HfTi4C5 (C2/m), neutral missing carbon atom (next to 2 Hf and 4 Ti), vs. pure elements, 30 atoms/cell; PET-OMat-S (machine-learned potential); formation energy: 0.5 eV
Mg2Cd2SeTe3 (R3m), neutral native selenium interstitial, vs. pure elements, 32 atoms/cell; PET-OMat-S (machine-learned potential); formation energy: 1.1 eV
Y3TiGa12 (P4/mmm), neutral Ti-on-Y antisite (site 1 of 2), 32-atom cell, from the pure elements; PBEsol; formation energy: 1.0 eV
Pb3Cd3S4Se2 (Cm), neutral missing lead atom (site 1 of 3), vs. pure elements, 36 atoms/cell; PET-MAD-S 1.6 (machine-learned potential); formation energy: 2.4 eV
Cd3Zn2S2Te3 (Cm), neutral S vacancy (next to 3 Cd and 1 Zn), 30-atom cell, from the pure elements; PBEsol; formation energy: 3.0 eV
SnGe5Se3Te3 (Cm), neutral native tin interstitial, vs. pure elements, 36 atoms/cell; r2SCAN (remark: doubtful: a label or description may not fit the structure that was computed); formation energy: 1.9 eV
ScTiPd6 (P4/mmm), neutral missing palladium atom (next to 8 Pd and 4 Ti), vs. pure elements, 32 atoms/cell; PET-OMat-S (machine-learned potential); formation energy: 1.9 eV
AcZn2PN4 (I-42m), neutral missing nitrogen atom, vs. pure elements, 32 atoms/cell; HSE06 (remark: doubtful: it includes the strain energy of another functional's geometry); formation energy: 3.7 eV
ZrTi3V2Si6 (Pm), neutral zirconium-on-vanadium antisite defect (next to 8 Si, 2 Ti and 2 V), vs. pure elements, 24 atoms/cell; PBEsol; formation energy: 0.3 eV
W2B3 (Imm2), neutral missing tungsten atom (8-fold site), B-rich limit, 25-atom supercell; SevenNet-l3i5 (machine-learned potential); formation energy: 1.7 eV
Hf3S4Se2 (P31m), neutral native sulfur interstitial, vs. pure elements, 27 atoms/cell; HSE06+D3(BJ) (remark: doubtful: it includes the strain energy of another functional's geometry); formation energy: 1.1 eV
La13Zn2 (P-1), neutral native lanthanum interstitial, La-rich limit, 30-atom supercell; r2SCAN; formation energy: 0.8 eV